TaNi2Te3 (No. 11) (r²SCAN meta-GGA geometry, axes labelled c, a, b from longest to shortest) was studied in HSE06 + Boltzmann transport with a constant mean free path (remark: the same calculation in r2SCAN missed its lab check; without dispersion, so weakly bound layers or chains may lie too far apart; the mean Hall coefficient's sign depends on the scattering that is assumed; so anisotropic that a polycrystal's value can lie far from the mean; numerically unsure, as it hardly conducts in one direction), where its 1/(e·abs(mean RH)) at 295 K equals 0.685 ×10²² cm⁻³.
Within PBEsol + Boltzmann transport with a constant mean free path, CaZn5 (No. 191) (r2SCAN-optimized geometry) (remark: the same calculation in r2SCAN missed its lab check) is found to have a 1/(e·abs(mean RH)) at 295 K of 5.46 ×10²² cm⁻³ and a Hall-effect mobility at 295 K per nm of carrier mean free path of 0.971 cm2/V·s.
Within LAK + Boltzmann transport with a constant mean free path, TiReSi (No. 189) (r2SCAN-optimized geometry) (remark: the same calculation in r2SCAN missed its lab check; so anisotropic that a polycrystal's value can lie far from the mean) is found to have a 1/(e·abs(mean RH)) at 295 K of 0.385 ×10²² cm⁻³ and a Hall-effect mobility at 295 K per nm of carrier mean free path of 4.51 cm2/V·s.
Within r2SCAN + spin-orbit coupling + Boltzmann transport with a constant mean free path, NiAs-type CuSn (P63/mmc) (r2SCAN structure) (remark: the same calculation in r2SCAN missed its lab check) is found to have a 1/(e·abs(mean RH)) at 295 K of 10.3 ×10²² cm⁻³ and a Hall-effect mobility at 295 K per nm of carrier mean free path of 0.653 cm2/V·s.
Within r2SCAN + spin-orbit coupling + Boltzmann transport with a constant mean free path, Mg2Au (No. 62) (r²SCAN meta-GGA geometry, axes labelled c, a, b from longest to shortest) (remark: the same calculation in r2SCAN missed its lab check) is found to have a 1/(e·abs(mean RH)) at 295 K of 7.92 ×10²² cm⁻³ and a Hall-effect mobility at 295 K per nm of carrier mean free path of 0.688 cm2/V·s.
Within PBEsol + Boltzmann transport with a constant mean free path, Pt2Al (No. 62) (r²SCAN meta-GGA geometry, axes labelled c, a, b from longest to shortest) (remark: the same calculation in r2SCAN missed its lab check) is found to have a 1/(e·abs(mean RH)) at 295 K of 5.61 ×10²² cm⁻³ and a Hall-effect mobility at 295 K per nm of carrier mean free path of 0.702 cm2/V·s.
TlMo3Te3 (No. 176) (r2SCAN-optimized geometry) was studied in PBEsol + Boltzmann transport with a constant mean free path (remark: the same calculation in r2SCAN missed its lab check; without dispersion, so weakly bound layers or chains may lie too far apart; its Fermi surface is small, so slight doping could change this greatly; so anisotropic that a polycrystal's value can lie far from the mean; numerically unsure, as it hardly conducts in one direction), where its 1/(e·abs(mean RH)) at 295 K equals 0.0233 ×10²² cm⁻³.
CaAuIn2 (Cmcm) (r2SCAN structure, axes a < c < b) was studied in LAK + Boltzmann transport with a constant mean free path (remark: the same calculation in r2SCAN missed its lab check), where its 1/(e·abs(mean RH)) at 295 K equals 3.98 ×10²² cm⁻³ and its Hall-effect mobility at 295 K per nm of carrier mean free path equals 0.761 cm2/V·s.